First-principles data

- gaseous Mo(acac)3⁻, triplet, anion of: tris(acetylacetonato)molybdenum: ωB97X-D3(BJ) shortest center-to-ligand Mo-O distance 2.004 Å, max. central atom-ligand distance d(Mo-O) 2.167 Å, smallest O–Mo–O valence angle 86 °, largest O–Mo–O bond angle 178 °